First-principles data

* Zr$_{3}$Au$_{2}$In (#123): r2SCAN bulk resistivity × MFP, c direction 15.04 10⁻¹⁶ Ω m²